Calculated properties

crystal  system  functional  remark  mean initial-state O 1s core-level shift (CLS) in binding energy vs. the same atoms without the defect [eV]
a-InGaZnO4 obtained at a quenching rate of 270 K ps⁻¹  11 non-hydroxyl O atoms (those within 4 Å of the defect) at interstitial H (charge -1; as a hydroxyl; nearest metals Zn at 2.3 Å, In at 2.5 Å, In at 2.6 Å, In at 2.7 Å and In at 2.9 Å)  r²SCAN  not checked against measurements; a learned potential made the glass; metals trap two of the electrons, and in HSE06 such forms are almost never as stable as charge +1; without the cell's charged background, about 0.2 eV higher per unit of positive charge  -0.24
amorphous multicomponent oxide with In, Ga and Zn cations in a mole ratio of 1:1:2  13 non-hydroxyl O atoms (those within 4 Å of the defect) at interstitial H (charge +1; as a hydroxyl; nearest metals Ga at 2.3 Å, Zn at 2.4 Å, Zn at 2.5 Å, Zn at 2.6 Å and In at 3.1 Å)  r²SCAN  not checked against measurements; a learned potential made the glass; without the cell's charged background, about 0.2 eV higher per unit of positive charge  0.14